| crystal | symmetry | case | functional | result | experimental value |
|---|---|---|---|---|---|
| tetragonal TlRbS | I-4m2 | - | GGA-PBE | density 4.19 g/cm³; energy above competing phases 79 meV/atom; cohesive energy 2.60 eV/atom | - |
| rhombohedral UKS2 | R-3m | - | r2SCAN+rVV10 | density 5.34 g/cm³; energy above competing phases -33 meV/atom; cohesive energy 5.05 eV/atom; states at Fermi level 0.11 per eV per atom | - |
| tetragonal Cd5Na3K2O5F5 | P4mm | - | r2SCAN meta-GGA | density 5.32 g/cm³; energy above competing phases 64 meV/atom; cohesive energy 3.48 eV/atom | - |
| double perovskite OsCrCa2O6 | - | - | r2SCAN meta-GGA | density 6.25 g/cm³; energy above competing phases -43 meV/atom; cohesive energy 5.72 eV/atom | - |
| cubic In3La | Pm-3m | - | r2SCAN meta-GGA | density 7.41 g/cm³; energy above competing phases 10 meV/atom; cohesive energy 3.37 eV/atom; states at Fermi level 0.58 per eV per atom | - |
| La2Rh2Sn | P4/mbm | - | GGA-PBE | density 8.48 g/cm³; cohesive energy 5.40 eV/atom; states at Fermi level 0.62 per eV per atom | - |
| rhombohedral EuCaO2 | R-3m | - | GGA-PBE | density 6.11 g/cm³; energy above competing phases 35 meV/atom; cohesive energy 5.36 eV/atom; states at Fermi level 0.41 per eV per atom | - |
| rhombohedral LaSb3F12 | R3m | - | r2SCAN+D3 | density 5.17 g/cm³; energy above competing phases 56 meV/atom | - |
| monoclinic In4Mn2O9 | Cm | - | r2SCAN+U | density 6.47 g/cm³ | - |
| monoclinic TlRbTe | P21/m | - | r2SCAN+rVV10 | density 5.79 g/cm³; energy above competing phases 10 meV/atom; cohesive energy 2.68 eV/atom | - |
| VOF | Pca21 | - | r2SCAN meta-GGA | density 4.43 g/cm³; energy above competing phases 24 meV/atom; cohesive energy 5.75 eV/atom | VOF (rutile, P42/mnm): density 4.41 g/cm³ (X-ray density, X-ray cell) |
| AgTaS2 | P63mc | - | r2SCAN meta-GGA | density 8.10 g/cm³; energy above competing phases 56 meV/atom; cohesive energy 5.04 eV/atom | - |
| LiPF6 | R3 | - | r2SCAN meta-GGA | density 3.04 g/cm³; energy above competing phases 11 meV/atom; cohesive energy 4.23 eV/atom | LiPF6 (R-3): density 2.84 g/cm³ |
| cubic SnTlNa3Se4 | P-43m | - | r2SCAN meta-GGA | density 3.67 g/cm³; energy above competing phases 88 meV/atom; cohesive energy 2.93 eV/atom | - |
| CaIr2B2 | Fddd | - | r2SCAN meta-GGA | density 10.12 g/cm³; energy above competing phases -107 meV/atom; cohesive energy 6.52 eV/atom; states at Fermi level 0.14 per eV per atom | - |
| MnF2 | Pbcn | - | r2SCAN+U | density 3.99 g/cm³ | density 3.99 g/cm³ (orthorhombic high-pressure phase (II), X-ray density, X-ray diffraction) |
| Li2LaAgP2 | P3m1 | - | r2SCAN+rVV10 | density 4.93 g/cm³; energy above competing phases -15 meV/atom | - |
| monoclinic TiCo2O5 | Cc | - | r2SCAN+rVV10 | density 5.53 g/cm³; energy above competing phases 68 meV/atom; cohesive energy 5.71 eV/atom | - |
| orthorhombic AgHCl3 | Pnma | - | r2SCAN meta-GGA | density 3.23 g/cm³; cohesive energy 2.34 eV/atom; states at Fermi level 0.161 per eV per atom | - |
| Cs3BO3 | Cmcm | no spin | GGA-PBE | density 4.09 g/cm³; cohesive energy 4.41 eV/atom | - |
| NaFeO2 | Cc | - | r2SCAN+U | density 3.44 g/cm³; energy above competing phases 20 meV/atom | NaFeO2 (phase not stated): density 4.05 g/cm³ |
| orthorhombic Hg2PbBr2 | Pnma | - | r2SCAN+rVV10 | density 8.41 g/cm³; cohesive energy 2.07 eV/atom; states at Fermi level 0.03 per eV per atom | - |
| orthorhombic AlGaLi2O4 | C2221 | - | r2SCAN meta-GGA | density 3.37 g/cm³; cohesive energy 5.19 eV/atom | - |
| tetragonal Fe3NiCs4O8 | P-4 | - | r2SCAN meta-GGA | density 5.06 g/cm³; cohesive energy 4.41 eV/atom | - |
| RbCrHfF7 | C2/m | - | r2SCAN+U | density 4.98 g/cm³; energy above competing phases 17 meV/atom | - |
| KBe2(BO3)F2 | R32 | - | r2SCAN+rVV10 | density 2.54 g/cm³; energy above competing phases -22 meV/atom; cohesive energy 5.89 eV/atom | density 2.4 g/cm³ (single crystal) |
| trigonal CoAs2O6 | P-31m | - | r2SCAN+U | density 5.66 g/cm³; energy above competing phases -62 meV/atom | - |
| rhombohedral perovskite CsGeBr3 | - | - | r2SCAN+rVV10 | density 4.24 g/cm³; energy above competing phases -28 meV/atom; cohesive energy 3.10 eV/atom | - |
| trigonal Pb2MgLi6 | P3m1 | spin-unpolarized | r2SCAN meta-GGA | density 4.63 g/cm³; cohesive energy 2.23 eV/atom; states at Fermi level 0.127 per eV per atom | - |
| rhombohedral Al3V3Hf2Sc | R-3m | - | r2SCAN meta-GGA | density 6.77 g/cm³; cohesive energy 4.89 eV/atom; states at Fermi level 0.74 per eV per atom | - |
| trigonal PdCoLiF6 | P-31c | - | GGA-PBE | density 4.59 g/cm³; energy above competing phases 30 meV/atom; cohesive energy 3.74 eV/atom; states at Fermi level 0.50 per eV per atom | - |
| Mn2SbO6 | P42/mnm | - | GGA-PBE | density 5.65 g/cm³; energy above competing phases 16 meV/atom; cohesive energy 4.79 eV/atom; states at Fermi level 0.23 per eV per atom | - |